{"formula": "monoclinic Mg7Ni3O9", "sg": "P2/m, no. 10", "xc": "DFT (r2SCAN)", "E_f [eV per atom]": -2.38}
{"formula": "orthorhombic WCoB", "sg": "Pnma, no. 62", "xc": "DFT-PBE", "bulk modulus B [GPa]": 334}
{"formula": "hexagonal Lu3NiCu2Al3", "sg": "P-62m, no. 189", "xc": "DFT (r2SCAN)", "bulk modulus B [GPa]": 99}
{"formula": "Ca2HgPb", "sg": "Fm-3m", "xc": "hybrid DFT (HSE06)", "computed E_gap [eV]": 0.00}
{"formula": "orthorhombic K2AgTaSe4", "sg": "Fddd, no. 70", "xc": "hybrid DFT (HSE06)", "computed E_gap [eV]": 2.85}
{"formula": "hexagonal Rh3Pd3Sn2Ge", "sg": "P-62m, no. 189", "xc": "DFT (r2SCAN)", "E_f [eV per atom]": -0.43}
{"formula": "orthorhombic CaMnSb2", "sg": "Pnma, no. 62", "xc": "DFT (r2SCAN)", "largest atom-resolved magnetic moment [μ_B]": 4.11, "volume magnetization μ0M [T]": 0.00, "Fermi-level spin polarization magnitude [%]": 0.0, "energy change from FM to the most stable non-FM ordering [meV per magnetic atom]": -304}
{"formula": "KHF2", "sg": "Cmc21", "xc": "r2SCAN, an upper bound", "polar well depth [meV per atom]": 8.1, "ferroelectric switching barrier [meV per atom]": 59.7}